Hf-site Fe in ZrHfO₄ [No. 7] (total magnetic moment 6 μB for q = 0 and 5 μB for q = -1) was studied in DD-r²SCAN (remark: the same atoms are lower as another defect; the spin is unsure), where its trap level E_t − E_v (0/−1) equals 1.29 eV and its trap depth E_c − E_t (0/−1) equals 5.04 eV.
Within DD-RSH-CAM, Zn-site Sn in ZnMgSe₂ [No. 115] (chemically ordered alloy) is found to have a trap level E_t − E_v (+2/+1) of 1.83 eV, a trap depth E_c − E_t (+2/+1) of 1.92 eV, a trap level E_t − E_v (+1/0) of 2.13 eV and a trap depth E_c − E_t (+1/0) of 1.62 eV.
Within hybrid DFT (HSE06), the complex formed by Si-site Be and Si-site Ti in 4H-SiC (at the h site of Si and the k site of Si, spin moment 1 μB in charge state -1 and 0 μB in charge state -2) is found to have a trap level E_t − E_v (−1/−2) of 1.04 eV and a trap depth E_c − E_t (−1/−2) of 2.10 eV.
Ga-site Pt in luzonite AlGa₃As₄ (chemically ordered alloy) was studied in r²SCAN with HSE06 band edges (remark: spin-orbit coupling matters here, and is left out; less sure for a partly filled d or f shell; a charge may not be stable; may be too deep), where its trap level E_t − E_v (+2/+1) equals 0.05 eV and its trap depth E_c − E_t (+2/+1) equals 1.62 eV.
Zr_Se in free-standing monolayer 2H-WSe₂ was studied in rev-vdW-DF2 (remark: such values missed their lab check), where its trap level E_t − E_v (+1/0) equals -0.06 eV, its trap depth E_c − E_t (+1/0) equals 1.66 eV and its ε(+1/0) − E_vac equals -5.37 eV.
NO group replacing one S atom in a suspended 1T-HfS₂ monolayer was studied in hybrid DFT (HSE06) (remark: such values missed their lab check), where its trap level E_t − E_v (0/−1) equals 0.61 eV, its trap depth E_c − E_t (0/−1) equals 1.57 eV and its ε(0/-1) − E_vac equals -6.45 eV.
The complex formed by La-site Ca and La-site Ca in rhombohedral perovskite AlLaO₃ (minimum-energy configuration at every charge state) was studied in HSEsol (remark: one charge would lose its carrier to a band; not checked against measurements), where its trap level E_t − E_v (+1/0) equals -0.34 eV.
Ge-site Mg in alpha-quartz GeO₂ [No. 152] (total magnetic moment 1 μB for q = +1 and 0 μB for q = 0) was studied in DD-r²SCAN (remark: it has rearranged away from the named sites; the same atoms are lower as another defect), where its trap level E_t − E_v (+1/0) equals 2.94 eV and its trap depth E_c − E_t (+1/0) equals 4.89 eV.
A N vacancy in BN [No. 216] (total magnetic moment 1 μB for q = 0 and 0 μB for q = -1) was studied in DFT (r2SCAN) (remark: this method missed its lab check), where its trap level E_t − E_v (0/−1) equals 4.18 eV and its trap depth E_c − E_t (0/−1) equals 0.81 eV.
Li-site Re in ferroelectric NbLiO₃ [No. 161] was studied in r²SCAN with HSE06 band edges (remark: spin-orbit coupling matters here, and is left out; less sure for a partly filled d or f shell; an unsure finite-size correction; a charge may not be stable; the host's gap is unsure), where its trap level E_t − E_v (+5/+4) equals 2.34 eV and its trap depth E_c − E_t (+5/+4) equals 2.69 eV.
Within HISS, the complex formed by N-site P and Ga-site Sc in GaN (total magnetic moment 1 μB for q = +1 and 0 μB for q = 0) (remark: the pair isn't bound at some charges; this method missed its lab check) is found to have a trap level E_t − E_v (+1/0) of 0.55 eV and a trap depth E_c − E_t (+1/0) of 3.51 eV.
Within DD-r²SCAN, the complex formed by F-site O and a F interstitial in fluorite CaF₂ (minimum-energy configuration at every charge state) (remark: the spin is unsure; not checked against measurements) is found to have a trap level E_t − E_v (0/−1) of 5.81 eV, a pressure dependence of the (0/-1) level above E_V, d(E_T − E_V)/dP of 11 meV/GPa and a shift per unit pressure of the (0/-1) trap depth measured from the conduction band edge, E_C − E_T of 60 meV/GPa.
Ni on Ga's site in zinc-blende GaP [F-43m] (net spin 2 μB at charge -1 and 1 μB at charge -2) was studied in HISS (remark: this method missed its lab check), where its trap level E_t − E_v (−1/−2) equals 1.86 eV and its trap depth E_c − E_t (−1/−2) equals 0.68 eV. As measured, GaP (F-43m) has a defect level above the valence band of 1.57 eV (for Ni, second acceptor level, Ni2+/Ni+, Ga site, optical) and a defect level below the conduction band of 0.82 eV (for Ni, second acceptor, substitutional, DLTS and transient capacitance).
A C interstitial in monoclinic ZrO₂ [No. 14] (μ_tot(q = -1) = 1 μB, μ_tot(q = -2) = 0 μB, q = -1 in a metastable atomic configuration) was studied in DD-r²SCAN (remark: one charge is never the lowest (negative U)), where its trap level E_t − E_v (−1/−2) equals 3.65 eV and its trap depth E_c − E_t (−1/−2) equals 2.36 eV.
A W interstitial in rock-salt PbS was studied in hybrid DFT (HSE06) (remark: a lower state may be missing; spin-orbit coupling matters here, and is left out; less sure for a partly filled d or f shell; a charge may not be stable; an unsure finite-size correction; this method missed its lab check), where its trap level E_t − E_v (+5/+4) equals 0.08 eV and its trap depth E_c − E_t (+5/+4) equals 0.72 eV.
Within HISS, a Zr vacancy in zircon-type ZrSiO₄ (total magnetic moment 1 μB for q = +1 and 0 μB for q = 0) (remark: this method missed its lab check) is found to have a trap level E_t − E_v (+1/0) of 1.75 eV and a trap depth E_c − E_t (+1/0) of 5.67 eV.
Within DD-RSH-CAM, In-site Hf in Al₃InP₄ [No. 215] (chemically ordered alloy) (remark: spin-orbit coupling matters here, and is left out; less sure for a partly filled d or f shell; this method missed its lab check) is found to have a trap level E_t − E_v (+1/0) of 2.08 eV and a trap depth E_c − E_t (+1/0) of 0.47 eV.
Within r²SCAN+rVV10 with HSE06 band edges, Al-site Rh in AlIn₃As₄ [No. 215] (chemically ordered alloy) (remark: spin-orbit coupling matters here, and is left out; less sure for a partly filled d or f shell) is found to have a trap level E_t − E_v (+1/0) of 0.54 eV, a trap depth E_c − E_t (+1/0) of 0.50 eV, a trap level E_t − E_v (0/−1) of 0.81 eV and a trap depth E_c − E_t (0/−1) of 0.23 eV.
Hf on Ga's site next to a vacancy of Ga in β-Ga2O3 [C2/m] (on the Ga site with 4 O neighbours at a mean 1.84 Å and the Ga site with 4 O neighbours at a mean 1.84 Å, net spin 2 μB at charge 0 and 1 μB at charge -1) was studied in DFT (r2SCAN) (remark: it has rearranged away from the named sites; one charge is never the lowest (negative U); this method missed its lab check), where its trap level E_t − E_v (0/−1) equals 1.03 eV and its trap depth E_c − E_t (0/−1) equals 1.99 eV.
Within HISS, the complex formed by Al-site Zn and an Al vacancy in AlN (μ_tot(q = -2) = 2 μB, μ_tot(q = -3) = 1 μB, q = -3 in a metastable atomic configuration) (remark: the pair isn't bound at some charges; this method missed its lab check) is found to have a trap level E_t − E_v (−2/−3) of 3.47 eV and a trap depth E_c − E_t (−2/−3) of 3.14 eV.
Within HISS, the complex formed by Ga on a lattice site and a Mn interstitial in Si (total magnetic moment 5 μB for q = +1 and 4 μB for q = 0) (remark: this method missed its lab check) is found to have a trap level E_t − E_v (+1/0) of 1.16 eV and a trap depth E_c − E_t (+1/0) of 0.27 eV.
O on a lattice site in C [No. 227] (total magnetic moment 0 μB for q = +2 and 1 μB for q = +1) was studied in hybrid DFT (HSE06), where its trap level E_t − E_v (+2/+1) equals 0.33 eV and its trap depth E_c − E_t (+2/+1) equals 4.96 eV.
Within DFT (r2SCAN), the complex formed by O-site S and a H interstitial in low quartz (SiO₂) (μ_tot(q = +2) = 1 μB, μ_tot(q = +1) = 0 μB, q = +1 in a metastable atomic configuration) (remark: the same atoms are lower as another defect; the pair isn't bound at some charges; one charge would lose its carrier to a band; this method missed its lab check) is found to have a trap level E_t − E_v (+2/+1) of -0.48 eV and a trap depth E_c − E_t (+2/+1) of 7.09 eV.
Ir on Sr's site in cubic SrTiO3 [Pm-3m] was studied in DD-RSH-CAM (remark: spin-orbit coupling matters here, and is left out; less sure for a partly filled d or f shell), where its trap level E_t − E_v (+2/+1) equals 1.90 eV and its trap depth E_c − E_t (+2/+1) equals 2.37 eV.